Formula; Symmetry; Theory; Remark; Formation energy from the elements [eV atom⁻¹]; experiment
AlIr₂ZrCa; #119; r2SCAN meta-GGA; -; -0.81; -
Pt₃WRe₂Hf₆; #65; DFT (PBEsol); -; -0.67; -
Cd2ZnS3; Pmn21; HSE06 hybrid DFT; -; -0.83; -
ordered Cd₀.₄Hg₀.₆Te; #44; MACE-MPA-0 (machine-learned potential); -; -0.31; -
RuYSi; #129; r2SCAN meta-GGA; -; -0.90; -
VHfGe; #129; PET-OMAD-S (machine-learned potential); -; -0.67; -
Fe₂S₃ (iron(III) sulfide); #167; SevenNet-0 (machine-learned potential); doubtful: it relaxed to a cell whose proportions differ from the given one's by over 8%; -0.43; -
Al₂Zr₂Sc₄SiC; #139; DFT-LDA; doubtful: it includes the strain energy of another functional's geometry; -0.35; -
GaSi2GeC3N; Pm; r2SCAN meta-GGA; -; -0.28; -
WN₂ (tungsten dinitride); #181; DFT (PBEsol); -; -0.21; -
Sn₂Zr₂S₇Se; #6; rVV10; -; -1.01; -
Hf₂Ag₃LiBa₄S₁₀; #1; mBEEF; doubtful: it includes the strain energy of another functional's geometry; -1.62; -
HfS2Br2; C2/m; SCAN+rVV10; -; -1.45; -
Sn₄In₄RuMn₃; #75; DFT (PBEsol); -; -0.03; -
GaIn₅Y₆; #65; r2SCAN meta-GGA; -; -0.62; -
W₄O₆I₅Br₃; #1; TM; doubtful: it includes the strain energy of another functional's geometry; -1.23; -
Ga₄Ag₂La₃; #12; PET-OMat-S (machine-learned potential); -; -0.56; -
Al₆Cu₂IrCo₅; #6; DFT (PBEsol); -; -0.10; -
HfCu₂Se₃; #11; r²SCAN+D3(BJ); -; -0.80; -
Sn₄Zn₄Ca₃Ba; #12; DFT (PBEsol); -; -0.52; -
Sn₄Ir₃; #166; r2SCAN meta-GGA; -; -0.24; -
PtMoTi₃; #63; PET-MAD-S 1.6 (machine-learned potential); -; -0.57; -
Al₄GaLa₂Si; #38; r2SCAN meta-GGA; -; -0.53; -
Ga₂Te₂S₃; #12; BEEF-vdW; -; -0.35; -
SnTe (tin telluride); #62; rVV10; -; -0.28; SnTe (Fm-3m): formation enthalpy -61.3 kJ/mol, or -0.318 eV/atom (298 K)
CrIr2Zn; P4/mmm; PET-OMat-S (machine-learned potential); -; -0.22; -
Co₂Mo₄Nb₅Ti; #107; HSE06 hybrid DFT; -; -0.01; -
Na4AlGa3P4H4; Cm; DFT (PBEsol); -; -0.39; -
OsK₂Cs₂O₄; #12; AM05; doubtful: it includes the strain energy of another functional's geometry; -1.33; -
SnAg₂; #139; r2SCAN meta-GGA; -; 0.08; -
Pt₆Al₆Nb₃Ti; #25; PET-OMAD-S (machine-learned potential); -; -0.62; -
Zn₂HfSc; #225; DFT-LDA; doubtful: it includes the strain energy of another functional's geometry; -0.20; -